Calculated properties

compound; theory; remark; result
a single Co adatom on Pt(111) under 3% of biaxial compression; DFT-PBEsol; not checked against measurements; adatom migration barrier for hopping in the most favorable direction 0.206 eV
a single V adatom on graphene; r²SCAN+rVV10; this method missed its lab check on barriers; adatom migration barrier for hopping in the most favorable direction 0.165 eV
a single Zr adatom on Ru(0001); DFT-PBEsol; the same calculation in r2SCAN+rVV10 missed its lab check on barriers; adatom migration barrier for hopping in the most favorable direction 0.386 eV
a single Hf adatom on monolayer WSe2; rev-vdW-DF2; "the same calculation in r2SCAN+rVV10 missed its lab check on barriers; the adatom is metastable, as it's lower once it enters or rearranges the surface"; adatom migration barrier for hopping in the most favorable direction 0.660 eV
a single Ga adatom on Pd(111); RPBE; "the same calculation in r2SCAN+rVV10 missed its lab check on barriers; the slab's magnetism may be an artefact"; adatom migration barrier for hopping in the most favorable direction 0.145 eV
one Sn atom adsorbed on clean p(2×2)-reconstructed Si(100) with asymmetric dimers; DFT-PBEsol; "the same calculation in r2SCAN+rVV10 missed its lab check on barriers; assumes that the spin changes freely along the path"; adatom migration barrier for hopping in the most favorable direction 0.504 eV
sulfur adatom on rhodium (110); r²SCAN+rVV10; "this method missed its lab check on barriers; the slab's magnetism may be an artefact"; "adatom migration barrier for hopping in the most favorable direction 0.414 eV; second-lowest directional hopping barrier for surface diffusion 0.655 eV"
one Ti atom adsorbed on θ-TaN(0001) with NH occupying every site of the next N layer; RPBE; "the same calculation in r2SCAN+rVV10 missed its lab check on barriers; it has partly or wholly broken a bond of the surface; an idealized termination"; adatom migration barrier for hopping in the most favorable direction 1.578 eV
isolated Au adatom on clean m-HfO₂(-111); rev-vdW-DF2; the same calculation in r2SCAN+rVV10 missed its lab check on barriers; "adatom migration barrier for hopping in the most favorable direction 0.316 eV; second-lowest directional hopping barrier for surface diffusion 0.405 eV"
isolated nickel adatom supported on monolayer hexagonal BN; DFT-PBEsol; the same calculation in r2SCAN+rVV10 missed its lab check on barriers; adatom migration barrier for hopping in the most favorable direction 0.331 eV
a single Os adatom on Cu(100); DFT-PBEsol; the same calculation in r2SCAN+rVV10 missed its lab check on barriers; "adatom migration barrier for hopping in the most favorable direction 1.146 eV; barrier for replacement of a surface-layer atom by the adatom (exchange process) 0.594 eV"
nickel adatom on iron (100); r²SCAN+rVV10; this method missed its lab check on barriers; "adatom migration barrier for hopping in the most favorable direction 1.025 eV; barrier for replacement of a surface-layer atom by the adatom (exchange process) 0.937 eV"
a single Si adatom on bare RuAl(110); RPBE; the same calculation in r2SCAN+rVV10 missed its lab check on barriers; adatom migration barrier for hopping in the most favorable direction 1.190 eV
single Co adatom on clean InP(110); r²SCAN+rVV10; "this method missed its lab check on barriers; the adatom is only metastable, as it can enter the surface; the adatom is metastable, as it's lower once it enters or rearranges the surface; it may sink or react before it hops; it lies within the top layers, so is no ordinary adatom; assumes that the spin changes freely along the path"; "adatom migration barrier for hopping in the most favorable direction 0.323 eV; second-lowest directional hopping barrier for surface diffusion 1.076 eV"
single F atom adsorbed on monolayer WS₂; HSE06//r²SCAN+rVV10; the same calculation in r2SCAN+rVV10 missed its lab check on barriers; adatom migration barrier for hopping in the most favorable direction 0.642 eV
a single Ga adatom on monolayer 1T-SnS2; rev-vdW-DF2; the same calculation in r2SCAN+rVV10 missed its lab check on barriers; adatom migration barrier for hopping in the most favorable direction 0.136 eV